hybrid DFT (HSE06) run on K6Na3GaSb4 (P63/mmc), Na on Ga's site finished: transition level above valence band (+1/0) = 0.34 eV, transition level below conduction band (+1/0) = 1.04 eV, transition level above valence band (0/-1) = 0.50 eV, transition level below conduction band (0/-1) = 0.88 eV, transition level above valence band (-1/-2) = 1.27 eV, transition level below conduction band (-1/-2) = 0.10 eV
hybrid DFT (HSE06) run on O9Sr4Ta2 (P6_3/m), W substitutional on Ta finished: transition level above valence band (-1/-2) = 5.31 eV, transition level below conduction band (-1/-2) = 0.58 eV
hybrid DFT (HSE06) run on SbSiTe3 (R-3), Br substitutional on Te (remark: further charges may be stable) finished: transition level above valence band (+1/-1) = 0.77 eV, transition level below conduction band (+1/-1) = 0.15 eV
hybrid DFT (HSE06) run on BiSe2 (C2/m), H in an interstitial position finished: transition level above valence band (+1/-1) = 0.68 eV, transition level below conduction band (+1/-1) = 0.11 eV
hybrid DFT (HSE06) run on amorphous InGaZnO4, Se on In's site, mean over sites (remark: this method failed its lab check; a learned potential made the glass) finished: transition level above valence band (+3/+2) = 1.52 eV, transition level below conduction band (+3/+2) = 1.17 eV, transition level above valence band (+3/+1) = 1.00 eV
r2SCAN with HSE06 band edges run on schafarzikite-type MgO4Sb2, Ni substitutional on Mg finished: transition level above valence band (+1/0) = 0.75 eV
hybrid DFT (HSE06) run on half-Heusler ScPtSb (F-43m), interstitial H finished: transition level above valence band (+1/-1) = 0.19 eV, transition level below conduction band (+1/-1) = 0.75 eV
hybrid DFT (HSE06) run on RhSSn (P2_1/c), Sn vacancy (remark: further charges may be stable) finished: transition level above valence band (0/-1) = 0.13 eV, transition level below conduction band (0/-1) = 0.42 eV
hybrid DFT (HSE06) run on alpha-quartz GeO2 (P3121), vacancy of O next to a vacancy of O (remark: v_O–v_O(+2) may not be converged) finished: transition level above valence band (+2/0) = 2.75 eV, transition level below conduction band (+2/0) = 2.80 eV
r2SCAN with HSE06 band edges run on tetragonal F2Mg, Sc substitutional on Mg finished: transition level above valence band (+1/0) = 7.75 eV, transition level below conduction band (+1/0) = 1.72 eV
hybrid DFT (HSE06) run on CsSe3Sn (P-1), Sb substitutional on Se, site 2i at 0.19 0.62 0.61 finished: transition level above valence band (0/-1) = 1.51 eV, transition level below conduction band (0/-1) = 0.38 eV
hybrid DFT (HSE06) run on TlAgTe (Pnma), Ag on Tl's site finished: transition level above valence band (0/-2) = 0.99 eV, transition level below conduction band (0/-2) = 0.10 eV
r2SCAN with HSE06 band edges run on Hf3O3N2 (Cmcm), Nb on Hf's site, site 8f at 0 0.14 0.56 (remark: further charges may be stable) finished: transition level above valence band (+1/0) = 3.19 eV, transition level below conduction band (+1/0) = 1.38 eV, transition level above valence band (0/-1) = 3.57 eV, transition level below conduction band (0/-1) = 1.01 eV, transition level above valence band (-1/-3) = 4.14 eV, transition level below conduction band (-1/-3) = 0.43 eV
DD-RSH-CAM run on CuHg2AlTe4 (Pmn21), La on Hg's site finished: transition level above valence band (+1/-1) = 1.02 eV, transition level below conduction band (+1/-1) = 0.30 eV
DD-RSH-CAM run on AgS2Sc (P-3m1), S vacancy (remark: further charges may be stable) finished: transition level above valence band (+2/0) = 1.14 eV, transition level below conduction band (+2/0) = 1.07 eV
r2SCAN with HSE06 band edges run on ferroelectric orthorhombic O2Zr, W substitutional on Zr (remark: further charges may be stable) finished: transition level above valence band (-1/-3) = 4.79 eV, transition level below conduction band (-1/-3) = 0.71 eV, transition level above valence band (-3/-4) = 5.21 eV, transition level below conduction band (-3/-4) = 0.28 eV
r2SCAN with HSE06 band edges run on BBa3O3P (P6_3/mmc), La substitutional on Ba, site 2b at 0 0 0.25 (remark: further charges may be stable) finished: transition level above valence band (+1/0) = 2.21 eV
hybrid DFT (HSE06) run on Ga4SbAs3 (P-43m), Sb on Ga's site (remark: further charges may be stable) finished: transition level above valence band (+2/+1) = 0.50 eV, transition level below conduction band (+2/+1) = 0.36 eV, transition level above valence band (+1/0) = 0.72 eV, transition level below conduction band (+1/0) = 0.14 eV
r2SCAN with HSE06 band edges run on trirutile O6Ta2Zn, W substitutional on Ta finished: transition level above valence band (-2/-3) = 4.29 eV, transition level below conduction band (-2/-3) = 0.18 eV
DD-RSH-CAM run on Ca3SnTe4 (P4/mmm), Te vacancy, site 1d at 0.5 0.5 0.5 finished: transition level above valence band (+2/+1) = 0.30 eV, transition level below conduction band (+2/+1) = 0.65 eV, transition level above valence band (+1/0) = 0.36 eV, transition level below conduction band (+1/0) = 0.59 eV, transition level above valence band (0/-1) = 0.83 eV, transition level below conduction band (0/-1) = 0.12 eV
hybrid DFT (HSE06) run on Y2ZnS4 (Pnma), Zn vacancy finished: transition level above valence band (+4/+2) = 0.19 eV
hybrid DFT (HSE06) run on boron subarsenide (AsB6), Te substitutional on As (remark: further charges may be stable) finished: transition level above valence band (+1/0) = 2.82 eV, transition level below conduction band (+1/0) = 0.59 eV
DD-RSH-CAM run on 3C-CSi (F-43m), P substitutional on C (remark: further charges may be stable) finished: transition level above valence band (+1/0) = 2.41 eV; vs observed: CSi (phase not stated): defect level below the conduction band 120 meV (for P, donor, cubic site)
DD-RSH-CAM run on In3O4P (P6_3), Mg substitutional on In finished: transition level above valence band (+1/0) = 0.76 eV, transition level below conduction band (+1/0) = 0.54 eV, transition level above valence band (0/-1) = 0.85 eV, transition level below conduction band (0/-1) = 0.45 eV